Computed values

- tetragonal NiNdSb₂ [P4/nmm, #129], (100)-oriented surface, film thickness 4.3 Å: PBEsol+SOC E_surf 0.9 J m-2
- triclinic NiFe₂P [P1, #1], Mo on the Fe site (next to 7 Fe, 3 Ni and 4 P), 1/16 substitution: r2SCAN unit-cell parameter a 4.443 Å, unit cell dimension b 6.771 Å, unit-cell edge length c 6.741 Å, ⟨d_NN⟩ (dopant site, 14-fold coordination) 2.661 Å, volumetric strain based on volume per atom 2.028 %
- tetragonal IrFe₇ [I4/mmm, #139], (100)-oriented surface, film thickness 10.1 Å: BEEF-vdW magnetization M 2.5 μB per atom
- HfVZrCrN4 [Pmm2]: r2SCAN magnetization M 0.6 μB per atom
- monoclinic AlGaPt₂Sr₂ [C2/c, #15]: HSE06 electronic DOS in a window of about ±0.4 eV centered on the Fermi energy 0.477 states/eV per atom
- SnGe11 [R3], Sb substituting for Sn, 1 in 4: r²SCAN+SOC (remark: doubtful: it includes the strain energy of another functional's geometry) ΔE_sub 0.6 eV
- monoclinic Ti₃Ba₂Se₈ [C2/m, #12]: PBEsol (remark: doubtful: the gap is so narrow that the bands may be inverted) hole effective mass m_h* harmonically averaged over directions 0.358 m0
- MgHf2S4 [C2/m]: r²SCAN+rVV10 electronic DOS in a window of about ±0.2 eV centered on the Fermi energy 0.377 states/eV per atom
- rhombohedral CuCs₅Sb₂ [R3̄m, #166], (112̄0)-oriented surface, film thickness 9.5 Å: LDA workfunction 2.4 eV
- orthorhombic BiIn₂SbO₈ [Immm, #71]: SCAN0 (remark: doubtful: it includes the strain energy of another functional's geometry) ΔH_mix relative to InBiO₄ (Cmmm) and InSbO₄ (Cmmm) 1.9 meV per atom
- orthorhombic Ga₅InRb₄ [Imm2, #44]: PBEsol atomic volume 30 Å³/atom
- tetragonal AgTi₂ [I4/mmm, #139], Si on the Ti site, 1/18 substitution: PET-OMat-S (machine-learned potential) ΔE_sub -0.5 eV
- monoclinic PtRb₂Te₂ [C2/m, #12], Li on the Pt site, 1/7 substitution: PET-OMat-S (machine-learned potential) ΔE_sub -0.4 eV
- monoclinic calcium metavanadate [C2/m, #12]: LC-ωPBE computed largest E_g near the Fermi energy 10.06 eV, computed HOMO-LUMO energy gap ΔE_HL 10.06 eV
- Ba2In2O5 [C2/m]: r2SCAN electron effective mass m* 0.33 m0
- rhombohedral Al₃Ag₃Cu [R3, #146]: r2SCAN mass density 7.156 g/cm^3, average nearest-neighbor distance ⟨d_NN⟩ 2.649 Å, unit-cell parameter a 7.436 Å, unit-cell edge length c 6.805 Å, average distance d_avg from Ag to the 12 nearest atoms 2.826 Å, average distance d_avg from Cu to the 12 nearest atoms 2.786 Å